Simulation summary

BiTl4 (No. 166) by r²SCAN → mass density 11.11 g/cc, energy above the convex hull of competing phases 54 meV atom⁻¹, cohesive energy 2.09 eV atom⁻¹, total DOS at the Fermi energy 0.49 per eV per atom
Ba5TlI4 (No. 87) by r²SCAN → mass density 5.16 g/cc, energy above the convex hull of competing phases -9 meV atom⁻¹, cohesive energy 3.15 eV atom⁻¹, total DOS at the Fermi energy 0.33 per eV per atom
GaZnGd (No. 194) by r²SCAN → mass density 7.90 g/cc, energy above the convex hull of competing phases 18 meV atom⁻¹, cohesive energy 3.39 eV atom⁻¹, total DOS at the Fermi energy 0.51 per eV per atom
CaNbO3 (Pnma) by GGA-PBEsol → mass density 4.98 g/cc, energy above the convex hull of competing phases 54 meV atom⁻¹, total DOS at the Fermi energy 0.33 per eV per atom
Li2MgGeO4 (Pmn21) by r²SCAN → mass density 3.37 g/cc, energy above the convex hull of competing phases -7 meV atom⁻¹, cohesive energy 4.85 eV atom⁻¹
1T-PtTe2 by vdW-DF-cx → mass density 10.18 g/cc, energy above the convex hull of competing phases -75 meV atom⁻¹, total DOS at the Fermi energy 0.46 per eV per atom [lab value: density = 9.8 g/cm³ (CdI2 type, single crystal, slightly Pt-deficient, trace S, hydrostatic weighing)]
La3Se4 (No. 220) by GGA-PBEsol → mass density 6.79 g/cc, energy above the convex hull of competing phases -9 meV atom⁻¹, total DOS at the Fermi energy 0.92 per eV per atom
Ir2MgY2 (No. 71) by r²SCAN → mass density 9.32 g/cc, energy above the convex hull of competing phases -27 meV atom⁻¹, cohesive energy 5.64 eV atom⁻¹, total DOS at the Fermi energy 0.46 per eV per atom
Bi4AsTe7 (No. 164) by rev-vdW-DF2 → mass density 7.50 g/cc, energy above the convex hull of competing phases 47 meV atom⁻¹, total DOS at the Fermi energy 0.39 per eV per atom
Hf4MgO9 (No. 12) by r²SCAN → mass density 9.04 g/cc, energy above the convex hull of competing phases 71 meV atom⁻¹, cohesive energy 7.38 eV atom⁻¹
Ca2SrSi6 (No. 12) by r²SCAN → mass density 2.80 g/cc, energy above the convex hull of competing phases 18 meV atom⁻¹, cohesive energy 4.18 eV atom⁻¹, total DOS at the Fermi energy 0.16 per eV per atom
CdY5Te4 (No. 87) by r2SCAN+rVV10 → mass density 6.10 g/cc, energy above the convex hull of competing phases 13 meV atom⁻¹, cohesive energy 4.62 eV atom⁻¹, total DOS at the Fermi energy 0.35 per eV per atom
double perovskite WCa3O6 by r²SCAN → mass density 5.18 g/cc, energy above the convex hull of competing phases 8 meV atom⁻¹, cohesive energy 6.19 eV atom⁻¹
In2CuPd5 (No. 123) by revTPSS → mass density 11.25 g/cc, total DOS at the Fermi energy 0.31 per eV per atom
Gd4Te7 (No. 50) by r²SCAN → mass density 7.46 g/cc, energy above the convex hull of competing phases 37 meV atom⁻¹, cohesive energy 4.38 eV atom⁻¹, total DOS at the Fermi energy 0.27 per eV per atom
CrGeO4 (No. 65) by r²SCAN → mass density 5.53 g/cc, energy above the convex hull of competing phases 35 meV atom⁻¹, cohesive energy 5.09 eV atom⁻¹, total DOS at the Fermi energy 0.10 per eV per atom